{"compound": "single Ru adatom on Ru(0001) with 25% of the surface-layer atoms replaced by Cr", "method": "transition-state theory on r2SCAN+rVV10 with PBEsol's prefactor", "remark": "not checked against measurements; functionals disagree on its spin; the added element's arrangement is assumed", "single-path hopping rate in the most favourable direction at 25 °C [s⁻¹]": 1.5e+06, "single-path hopping rate in the most favourable direction at 100 °C [s⁻¹]": 2.7e+07, "single-path hopping rate in the most favourable direction at 250 °C [s⁻¹]": 7.3e+08, "single-path hopping rate in the most favourable direction at 400 °C [s⁻¹]": 4.5e+09}
{"compound": "lone Ru atom adsorbed on Cu(111) with both in-plane lattice constants expanded by 1.5%", "method": "transition-state theory on RPBE with r2SCAN+rVV10's prefactor", "remark": "not checked against measurements; only a scale, as the barrier is under 3 kT", "single-path hopping rate in the most favourable direction at 25 °C [s⁻¹]": 9.7e+11, "single-path hopping rate in the most favourable direction at 100 °C [s⁻¹]": 1.1e+12, "single-path hopping rate in the most favourable direction at 250 °C [s⁻¹]": 1.3e+12, "single-path hopping rate in the most favourable direction at 400 °C [s⁻¹]": 1.4e+12}
{"compound": "single adsorbed Rh atom on Rh(111) with I coadsorbed at 0.25 ML", "method": "transition-state theory on RPBE", "remark": "not checked against measurements; the added element's arrangement is assumed; the prefactor is assumed, and may be tenfold off", "single-path hopping rate in the most favourable direction at 25 °C [s⁻¹]": 4.2e+06, "single-path hopping rate in the most favourable direction at 100 °C [s⁻¹]": 9.1e+07, "single-path hopping rate in the most favourable direction at 250 °C [s⁻¹]": 3.3e+09, "single-path hopping rate in the most favourable direction at 400 °C [s⁻¹]": 2.6e+10}
{"compound": "isolated Cu atom on Co(0001) precovered with 1/4 monolayer of S", "method": "transition-state theory on RPBE", "remark": "not checked against measurements; the added element's arrangement is assumed", "single-path hopping rate in the most favourable direction at 25 °C [s⁻¹]": 5000, "single-path hopping rate in the most favourable direction at 100 °C [s⁻¹]": 280000, "single-path hopping rate in the most favourable direction at 250 °C [s⁻¹]": 2.7e+07, "single-path hopping rate in the most favourable direction at 400 °C [s⁻¹]": 3.4e+08}
{"compound": "a single Ru adatom on Ta(110) with Cu in a quarter of its top layer", "method": "transition-state theory on PBEsol with r2SCAN+rVV10's prefactor", "remark": "not checked against measurements; the added element's arrangement is assumed", "single-path hopping rate in the most favourable direction at 25 °C [s⁻¹]": 2e-06, "single-path hopping rate in the most favourable direction at 100 °C [s⁻¹]": 0.0092, "single-path hopping rate in the most favourable direction at 250 °C [s⁻¹]": 140, "single-path hopping rate in the most favourable direction at 400 °C [s⁻¹]": 28000}
{"compound": "single Ru adatom on 1 ML pseudomorphic Pd/Mo(110)", "method": "transition-state theory on PBEsol with r2SCAN+rVV10's prefactor", "remark": "not checked against measurements; the added element's arrangement is assumed", "single-path hopping rate in the most favourable direction at 25 °C [s⁻¹]": 350, "single-path hopping rate in the most favourable direction at 100 °C [s⁻¹]": 35000, "single-path hopping rate in the most favourable direction at 250 °C [s⁻¹]": 6.5e+06, "single-path hopping rate in the most favourable direction at 400 °C [s⁻¹]": 1.2e+08}
{"compound": "single Cu atom adsorbed on a pseudomorphic Pt bilayer on Ir(111)", "method": "transition-state theory on PBEsol with r2SCAN+rVV10's prefactor", "remark": "not checked against measurements; the added element's arrangement is assumed", "single-path hopping rate in the most favourable direction at 25 °C [s⁻¹]": 4.5e+09, "single-path hopping rate in the most favourable direction at 100 °C [s⁻¹]": 1.6e+10, "single-path hopping rate in the most favourable direction at 250 °C [s⁻¹]": 6.7e+10}
{"compound": "single Ru adatom on the W_0.75Cu_0.25 top layer of W(110)", "method": "transition-state theory on RPBE with r2SCAN+rVV10's prefactor", "remark": "not checked against measurements; the added element's arrangement is assumed", "single-path hopping rate in the most favourable direction at 25 °C [s⁻¹]": 6.2e-10, "single-path hopping rate in the most favourable direction at 100 °C [s⁻¹]": 1.3e-05, "single-path hopping rate in the most favourable direction at 250 °C [s⁻¹]": 1.2, "single-path hopping rate in the most favourable direction at 400 °C [s⁻¹]": 660}
{"compound": "single Al adatom on monolayer MoS2 under 1.5% of biaxial tension", "method": "transition-state theory on r2SCAN+rVV10", "remark": "this method missed its lab check on barriers; may depend on the cell and k-mesh", "single-path hopping rate in the most favourable direction at 25 °C [s⁻¹]": 9.1e+07, "single-path hopping rate in the most favourable direction at 100 °C [s⁻¹]": 8e+08, "single-path hopping rate in the most favourable direction at 250 °C [s⁻¹]": 9.4e+09, "single-path hopping rate in the most favourable direction at 400 °C [s⁻¹]": 3.7e+10}